Computed values

- RbLiCrO4 (space group P63): DFT (r2SCAN) static k value 5.7